Computed values

1. MgB12H9 (C2/m), (001) surface: DFT (r2SCAN) (remark: may be polar) surface energy per unit area 0.7 J m⁻²
2. MoAgAsS (P63mc, No. 186), (0001) slab: r2SCAN+rVV10 (remark: may be polar) surface energy per unit area 1.0 J m⁻²
3. CdTe (P42/mnm, No. 136), (210) slab: r2SCAN+rVV10 (remark: perhaps lowered by a distortion) surface energy per unit area 0.3 J m⁻²
4. CsK2As (Fm-3m, No. 225), (331) slab: r2SCAN+rVV10 surface energy per unit area 0.3 J m⁻²